HfSi grown by three-step thermal ALD on Si-terminated HfSi(210) (indexed with b < c < a) from HfF<sub>4</sub>, SiCl<sub>4</sub> and H<sub>2</sub> in that order, doses: 10 Pa for 2 s then 100 Pa for 10 s then 100 Pa for 10 s, with 5 s purges / a mean-field microkinetic model on optB88-vdW//rev-vdW-DF2 (worse than guessing on published processes) (remark: this model missed its lab check; some by-products' volatility is assumed; no growth of HfSi; that may be false, as this functional puts deposition too far uphill; not yet steady) / net Hf deposition per ALD cycle at 300 °C: 0.00 atoms/nm² / net Si deposition per ALD cycle at 300 °C: 0.0089 atoms/nm²